First-principles data

[MACE-MPA-0 (machine-learned potential)] Nb2WMo2 (Fmm2, #42) (remark: without LO-TO splitting): top optical phonon = 233 cm⁻¹
[SevenNet-l3i5 (machine-learned potential)] ordered Sc0.75In0.25N (Fmmm, #69), S-on-N substitution (site 2 of 3), substitution level 1/16: substitution energy = 0.69 eV